Calculated properties

1. ReTl2KF8 (#10): r2SCAN mean Bader charge (K) 0.92 e, mean Bader charge (Tl) 0.86 e, mean Bader charge (Re) 2.91 e, mean Bader charge (F) -0.69 e